First-principles data

Calculations on the first transition state in the aqueous cleavage of the Si-N bond of Si(OSiH3)(NH2)2-NHSiH3 (a cluster model of silicon oxynitride) by HF with H3PO4 (3 further explicit waters, etchant at 1 mol/L, its parts already together, associative path; at this point: Si-F forms) with ωB97M-V/SMD//B3LYP-D4 yield a Si–N(leaving group) Wiberg bond index of 0.81, a central Si atomic charge (IAO) of 1.81 e, an IAO charge q(N) of the leaving atom of -1.19 e and a Wiberg index for the partially formed Si-F bond of 0.13.

Calculations on the third intermediate in the aqueous cleavage of the Si-N bond of Si(OSiH3)2(NH2)-NHSiH3 (a cluster model of silicon oxynitride) by water (helped by NH3) (3 further explicit waters, etchant at 1 mol/L, associative path; at this point: adduct) with ωB97M-V/SMD//B3LYP-D4 yield a Si–N(leaving group) Wiberg bond index of 0.75, a central Si atomic charge (IAO) of 1.76 e and an IAO charge q(N) of the leaving atom of -1.17 e.

With ωB97M-V/SMD//B3LYP-D4, we obtain for the third intermediate in the aqueous cleavage of the Si-N bond of Si(NHSiH3)(OH)2-NHSiH3 (a cluster model of silicon nitride) by HF with H3O⁺ (3 further explicit waters, etchant at 1 mol/L, its parts already together, associative path; at this point: adduct) a Si–N(leaving group) Wiberg bond index of 0.45, a central Si atomic charge (IAO) of 1.88 e, an IAO charge q(N) of the leaving atom of -0.93 e and a new-bond Si–F Wiberg index of 0.58.

With ωB97M-V/SMD//B3LYP-D4, we obtain for the first intermediate in the aqueous cleavage of the Si-N bond of SiF3-NHSiF3 (a cluster model of silicon nitride) by H3PO4 (3 further explicit waters, etchant at 1 mol/L, associative path; at this point: adduct) a Si–N(leaving group) Wiberg bond index of 0.72, a central Si atomic charge (IAO) of 2.00 e, an IAO charge q(N) of the leaving atom of -1.22 e and a new-bond Si–O Wiberg index of 0.44.

Calculations on the second intermediate in the aqueous cleavage of the Si-N bond of Si(NH2)(OH)2-N(SiH3)2 (a cluster model of silicon nitride) by HF2⁻ with NH4⁺ (3 further explicit waters, etchant at 1 mol/L, its parts already together, associative path; at this point: adduct) with ωB97M-V/SMD//B3LYP-D4 yield a Si–N(leaving group) Wiberg bond index of 0.57, a central Si atomic charge (IAO) of 1.83 e and an IAO charge q(N) of the leaving atom of -1.33 e.

With ωB97M-V/SMD//B3LYP-D4, we obtain for the second transition state for Si-N bond cleavage in the silicon nitride cluster model Si(OH)₃-NHSiH₃ by HF in water (no further explicit waters, etchant at 1 mol/L, associative path; at this point: Si-N breaks) a Si–N(leaving group) Wiberg bond index of 0.11, a central Si atomic charge (IAO) of 1.99 e and an IAO charge q(N) of the leaving atom of -1.01 e.

Calculations on transition state 1 of the Si(NHSiH₃)F₂-NHSiH₃ + H₂F₃⁻ reaction in water (Si-N cleavage, silicon nitride cluster model) (3 further explicit waters, etchant at 1 mol/L, associative path; at this point: Si-F forms and H transfer) with ωB97M-V/SMD//B3LYP-D4 yield a Si–N(leaving group) Wiberg bond index of 0.79, a central Si atomic charge (IAO) of 1.95 e, an IAO charge q(N) of the leaving atom of -1.19 e and a Wiberg index for the partially formed Si-F bond of 0.06.

With ωB97M-V/SMD//B3LYP-D4, we obtain for the second intermediate formed during Si–N scission of the Si3N4 model cluster Si(OH)₃-NH₂ by HF₂⁻ in water (no further explicit waters, etchant at 1 mol/L, associative path; at this point: adduct) a Si–N(leaving group) Wiberg bond index of 0.40, a central Si atomic charge (IAO) of 1.90 e, an IAO charge q(N) of the leaving atom of -0.77 e and a new-bond Si–F Wiberg index of 0.50.

With ωB97M-V/SMD//B3LYP-D4, we obtain for the intermediate in the aqueous cleavage of the Si-N bond of Si(OH)3-NHSi(OH)3 (a cluster model of silicon nitride) by two HF (3 further explicit waters, etchant at 1 mol/L, its parts already together, associative path; at this point: adduct) a Si–N(leaving group) Wiberg bond index of 0.37, a central Si atomic charge (IAO) of 1.90 e, an IAO charge q(N) of the leaving atom of -0.98 e and a new-bond Si–F Wiberg index of 0.53.

With ωB97M-V/SMD//B3LYP-D4, we obtain for the second transition state in the aqueous cleavage of the Si-N bond of Si(OSi(OH)3)(OH)2-NHSiH3 (a cluster model of nitride with silica on it) by two HF (3 further explicit waters, etchant at 1 mol/L, its parts already together, associative path; at this point: Si-N breaks) a Si–N(leaving group) Wiberg bond index of 0.23, a central Si atomic charge (IAO) of 1.94 e and an IAO charge q(N) of the leaving atom of -0.97 e.

With ωB97M-V/SMD//B3LYP-D4, we obtain for transition state 1 of the Si(NH₂)₃-NH₂ + HF₂⁻ reaction in water (Si-N cleavage, silicon nitride cluster model) (4 further explicit waters, etchant at 1 mol/L, associative path; at this point: Si-F forms) a Si–N(leaving group) Wiberg bond index of 0.55, a central Si atomic charge (IAO) of 1.75 e, an IAO charge q(N) of the leaving atom of -0.79 e and a Wiberg index for the partially formed Si-F bond of 0.15.

With ωB97M-V/SMD//B3LYP-D4, we obtain for the second transition state in the aqueous cleavage of the Si-N bond of SiF3-NHCH3 (a cluster model of SiCN) by water (helped by H3PO4) (3 further explicit waters, etchant at 1 mol/L, associative path; at this point: 2 H transfers) a Si–N(leaving group) Wiberg bond index of 0.74, a central Si atomic charge (IAO) of 1.95 e and an IAO charge q(N) of the leaving atom of -0.83 e.

With ωB97M-V/SMD//B3LYP-D4, we obtain for the third transition structure of aqueous F⁻ cleaving the Si-N bond of SiF₃-NHSi(NH₂)₃ (silicon nitride cluster model) (3 further explicit waters, etchant at 1 mol/L, associative path; at this point: H transfer) a Si–N(leaving group) Wiberg bond index of 0.62, a central Si atomic charge (IAO) of 1.93 e and an IAO charge q(N) of the leaving atom of -1.20 e.

With ωB97M-V/SMD//B3LYP-D4, we obtain for the first intermediate in the aqueous cleavage of the Si-N bond of Si(NHSiH3)(NH2)2-NHSiH3 (a cluster model of silicon nitride) by two HF (3 further explicit waters, etchant at 1 mol/L, its parts already together, associative path; at this point: adduct) a Si–N(leaving group) Wiberg bond index of 0.74, a central Si atomic charge (IAO) of 1.76 e, an IAO charge q(N) of the leaving atom of -1.16 e and a new-bond Si–F Wiberg index of 0.43.

With ωB97M-V/SMD//B3LYP-D4, we obtain for the second intermediate in the aqueous cleavage of the Si-N bond of Si(OH)-NH at a corner of the cage Si4(NH)6, whose other corners bear H (a cluster model of silicon nitride) by H3PO4 (3 further explicit waters, etchant at 1 mol/L, associative path; at this point: adduct) a Si–N(leaving group) Wiberg bond index of 0.77, a central Si atomic charge (IAO) of 1.76 e and an IAO charge q(N) of the leaving atom of -1.19 e.

Calculations on the second TS of aqueous Si–N bond scission by the H₃PO₄/H₃O⁺ pair in Si(CH₃)₂(NH₂)-NHSiH₃ (a molecular model of SiCN) (3 further explicit waters, etchant at 1 mol/L, its parts already together, associative path; at this point: H transfer) with ωB97M-V/SMD//B3LYP-D4 yield a Si–N(leaving group) Wiberg bond index of 0.69, a central Si atomic charge (IAO) of 1.57 e and an IAO charge q(N) of the leaving atom of -1.08 e.

Calculations on the first intermediate in the aqueous cleavage of the Si-N bond of Si(OSiH3)3-NHSiH3 (a cluster model of silicon oxynitride) by HO2⁻ (keeping its O-O bond) (3 further explicit waters, etchant at 1 mol/L, associative path; at this point: adduct) with ωB97M-V/SMD//B3LYP-D4 yield a Si–N(leaving group) Wiberg bond index of 0.77, a central Si atomic charge (IAO) of 1.79 e and an IAO charge q(N) of the leaving atom of -1.17 e.

Calculations on the second intermediate in the aqueous cleavage of the Si-N bond of Si(NH2)3-N(SiH3)2 (a cluster model of silicon nitride) by H2O2 (keeping its O-O bond) (3 further explicit waters, etchant at 1 mol/L, associative path; at this point: adduct) with ωB97M-V/SMD//B3LYP-D4 yield a Si–N(leaving group) Wiberg bond index of 0.65, a central Si atomic charge (IAO) of 1.72 e, an IAO charge q(N) of the leaving atom of -1.34 e and a new-bond Si–O Wiberg index of 0.71.

Calculations on the first intermediate of H₃PO₄-assisted hydrolysis of the Si-N bond of the SiCN cluster model SiF₃-N(CH₃)₂ in aqueous solution (3 further explicit waters, etchant at 1 mol/L, associative path; at this point: adduct) with ωB97M-V/SMD//B3LYP-D4 yield a Si–N(leaving group) Wiberg bond index of 0.46, a central Si atomic charge (IAO) of 2.01 e, an IAO charge q(N) of the leaving atom of -0.49 e and a new-bond Si–O Wiberg index of 0.65.

Calculations on the first TS of Si-N bond scission by HF in aqueous solution (Si(OH)₃-NH₂ cluster model of silicon nitride) (6 further explicit waters, etchant at 1 mol/L, associative path; at this point: Si-F forms) with ωB97M-V/SMD//B3LYP-D4 yield a Si–N(leaving group) Wiberg bond index of 0.53, a central Si atomic charge (IAO) of 1.90 e, an IAO charge q(N) of the leaving atom of -0.79 e and a Wiberg index for the partially formed Si-F bond of 0.14.

Calculations on the first saddle point along the Si–N bond-breaking path for SiF₃-N(CH₃)₂ (SiCN cluster model) + HF + H₃O⁺ in water (3 further explicit waters, etchant at 1 mol/L, its parts already together, associative path; at this point: Si-F forms and 2 H transfers) with ωB97M-V/SMD//B3LYP-D4 yield a Si–N(leaving group) Wiberg bond index of 0.62, a central Si atomic charge (IAO) of 2.13 e, an IAO charge q(N) of the leaving atom of -0.55 e and a Wiberg index for the partially formed Si-F bond of 0.03.

Calculations on the second transition state for Si-N bond cleavage in the silicon nitride cluster model Si(OH)₃-NH₂ by HF in water (4 further explicit waters, etchant at 1 mol/L, associative path; at this point: Si-N breaks) with ωB97M-V/SMD//B3LYP-D4 yield a Si–N(leaving group) Wiberg bond index of 0.12, a central Si atomic charge (IAO) of 1.96 e and an IAO charge q(N) of the leaving atom of -0.84 e.

With ωB97M-V/SMD//B3LYP-D4, we obtain for the fifth transition state in the aqueous cleavage of the Si-N bond of Si(OSiH3)(NH2)2-NHSiH3 (a cluster model of silicon oxynitride) by H2F3⁻ (3 further explicit waters, etchant at 1 mol/L, associative path; at this point: H transfer) a Si–N(leaving group) Wiberg bond index of 0.44, a central Si atomic charge (IAO) of 1.84 e and an IAO charge q(N) of the leaving atom of -0.95 e.

Calculations on the second transition state in the aqueous cleavage of the Si-N bond of Si(OH)3-NHSi(NH2)3 (a cluster model of silicon nitride) by H3PO4 (3 further explicit waters, etchant at 1 mol/L, associative path; at this point: Si-N breaks) with ωB97M-V/SMD//B3LYP-D4 yield a Si–N(leaving group) Wiberg bond index of 0.17, a central Si atomic charge (IAO) of 1.89 e and an IAO charge q(N) of the leaving atom of -0.99 e.